Computed values

crystal & symmetry & case & method & remark & result \\
\hline
ScAl$_{7}$N$_{8}$ & Cm, No. 8 & substitutional Pd impurity at the Al site, alloy with ordered site occupancy, 2a crystallographic site with 4 adjacent nitrogen atoms, 1.91 Å away on average & HSE06 & less sure for a partly filled d or f shell; the host's gap may be too narrow & trap level E$_{t}$ − E$_{v}$ (2-/-) 3.17 eV; trap depth E$_{c}$ − E$_{t}$ (2-/-) 2.17 eV; trap level E$_{t}$ − E$_{v}$ (3-/2-) 4.17 eV; trap depth E$_{c}$ − E$_{t}$ (3-/2-) 1.17 eV \\
cleavage of the Cd–S bond by HF in water for the Cd(OH)(H$_{2}$O)$_{2}$-SH cluster model of CdS & - & 3 extra explicit H2O, [etchant] = 1 M, direct, adduct-free alternative to the lowest pathway found & PBE0-D3(BJ)/SMD//B3LYP-D4 & this method missed its lab check; the metal has fewer neighbors than in many solids, so may react far more easily than its film; the metal may hold too few waters; ωB97M-V's barriers on metals are below measured ones & free energy of activation ΔG$_{act}$ (25 °C, max. rise from reactants or any prior minimum) 78.7 kJ mol⁻¹ \\
tantalum arsenide & I4$_{1}$md, No. 109 & free-standing (001) nanofilm (thickness 0.59 nm), 4-atomic-layer slab, asymmetric termination, ordered F adsorption on the Ta-terminated top side at a coverage of 8.4 × 10¹⁴ atoms/cm² & PBEsol on rescaled r2SCAN geometries & not checked against measurements & fluorine adsorption energy ΔE$_{ads}$ per adatom (referenced to ½ F$_{2}$, negative if favorable, without zero-point correction) -4.98 eV \\
monoclinic hafnium oxide & P2$_{1}$/c, No. 14 & complex formed by a substitutional C impurity at the O site and a substitutional Zr impurity at the Hf site, charge -1, spin 1/2, on the O site with 4 Hf at a mean 2.20 Å, about C1 symmetry, nucleus: O with 4 Hf at 2.15 to 2.23 Å, 2.68 Å from the atom with the most spin & PBEsol on HSE06 geometries & this charge is never the stable one & ¹⁷O hyperfine coupling (A$_{xx}$ + A$_{yy}$ + A$_{zz}$)/3 -9.20 MHz; axial component of the ¹⁷O hyperfine tensor, (A∥ − A$_{iso}$)/2 -6.32 MHz; C$_{Q}$(¹⁷O) -0.66 MHz; site spin magnetisation (Voronoi-cell integration) 0.042 electrons \\
InSb & F-43m & in shear on (111) along [-1-12], other stresses relaxed & r²SCAN & - & true stress in shear at 21% strain 4.11 GPa; true stress in shear at 24.5% strain 4.59 GPa; true stress in shear at 28% strain 4.81 GPa; true stress in shear at 31.5% strain 4.78 GPa; true stress in shear at 35% strain 4.24 GPa \\
HfB2 & P6/mmm & Sc migration by the vacancy mechanism, on Hf's site, paired with a vacancy of Hf & PBEsol on r2SCAN geometries & not checked against measurements; activation energies built on it missed their lab check & barrier to migration parallel to the (001) plane 6.54 eV; E$_{m}$ (3D), upper bound 9.10 eV; E$_{saddle}$,max (solute hops) − E$_{min}$ (solute–vacancy pair) 5.34 eV \\
H-passivated Si(001)-2×1 & - & band of the Sn-H stretch of SnH bonded to three Si (one mode per cell) at the reacting site before the step H* + H* → H2(g) (at neighbouring atoms of two dimers in one row (Si-H and Sn-H)), 2.4 nm² supercell & rev-vdW-DF2 & not checked against measurements & surface-normal component of the infrared intensity per cell 42 km/mol \\
4H-silicon carbide & - & complex formed by a substitutional Ti impurity at the Si site and an interstitial H atom, Si_k site, net magnetic moment 0 μB when the charge is +1 and 1 μB when it is 0 & DD-r2SCAN & one charge is never the lowest (negative U); such values missed their lab check & vertical emission energy for radiative capture of an electron by the defect in charge state +1 0.64 eV; vertical excitation energy from the defect level to the CBM, initial charge state 0 1.95 eV; vertical optical emission energy, defect to valence band, charge 0 before capture 1.56 eV; vertical photoionization energy for hole emission from charge state +1 2.86 eV \\